1. monoclinic C5Mo6 (space group C2/m, no. 12), -0.8% equibiaxial strain in (001): DFT (PBE) longest C–X distance (X = first-shell neighbor) 2.220 Å, strain along the (001) plane normal 0.603 %
2. orthorhombic C2N3Nb2Ti3 (space group Imm2, no. 44), -1.5% equibiaxial strain in (001): r2SCAN meta-GGA longest C–X distance (X = first-shell neighbor) 2.178 Å, strain along the (001) plane normal 1.126 %